Calculated properties

Task: estimate the GGA-PBE result for trigonal ordered CdSe₀.₂₅Te₀.₇₅ (P3m1, #156) (-2% isotropic strain within the (0001) plane).
Answer: lowest optical phonon at the zone centre (negative if imaginary) 25.36 cm⁻¹

Q: What does GGA-PBE give for Pd3Nb2S8 (Pbam) (-1.5% biaxial strain in the (001) plane)?
A: The lattice constant a is 10.63 Å, the lattice constant b is 14.69 Å, the lattice constant c is 3.490 Å, the density is 4.643 g/cm³, the mean distance to the nearest neighbour is 2.370 Å and the shortest distance from Pd to its first shell of neighbours is 2.337 Å.

Task: estimate the GGA-PBEsol result for cubic Ge1 Hf1 O6 Sr2 (Fm3̄m, #225) (P = 5 GPa).
Answer: bulk modulus 209 GPa

Task: estimate the PBE+D3(BJ) result for trigonal S4 Sn1 V1 (P3m1, #156) (+1% isotropic strain within the (0001) plane).
Answer: strain normal to the (0001) plane -0.839 %

Q: What does PET-OMat-S (machine-learned potential) give for orthorhombic Fe3 Ge8 Mn1 (C222, #21)?
A: The bulk modulus is 109 GPa.

Q: What does r²SCAN give for rhombohedral Co1 Ni1 Si4 (R3̄m, #166) (under uniaxial strain of -2.4% in the [0001] direction, other dimensions fixed)?
A: The density of states within about 0.4 eV of the Fermi level is 0.180 states/eV per atom.

Q: What does DFT-LDA give for orthorhombic ordered AlP₀.₂₅Sb₀.₅As₀.₂₅ (Pmm2, #25) (P = 2 GPa)?
A: The volume is 24 Å³ per atom.

Q: What does r²SCAN give for tetragonal ordered RuGe₀.₅Si₀.₅ (P4/mmm, #123) (-2% isotropic strain within the (110) plane)?
A: The volume is 13 Å³ per atom.

Q: What does r²SCAN give for monoclinic Pb7 S6 Se1 (C2/m, #12)?
A: The lattice constant a is 18.51 Å, the lattice constant b is 4.245 Å, the lattice constant c is 10.40 Å, the density is 7.550 g/cm³, the mean distance to the nearest neighbour is 2.986 Å and the β of the conventional cell is 112.0 °.

Task: estimate the GGA-PBE result for orthorhombic C2 Mo1 V1 (Pmma, #51) (+1% isotropic strain within the (010) plane).
Answer: volume 10 Å³ per atom

Q: What does PET-OMAD-S (machine-learned potential) give for Al3B5C (Amm2) (+3% biaxial strain in the (001) plane)?
A: The volume is 9 Å³ per atom.

Task: estimate the PBE+D3(BJ) result for monoclinic ordered MoSe₁.₂₅Te₀.₇₅ (Pm, #6) (-1.5% biaxial strain parallel to (001), zero out-of-plane strain) (remark: doubtful).
Answer: mean electronic relative permittivity 16.09 and long-wavelength refractive index (mean over directions) 4.011